DFT results

Task: estimate the DFT-r2SCAN result for tetragonal Nb₂W₂CN [P4mm].
Answer: mean atomic volume 12.7 Å³/atom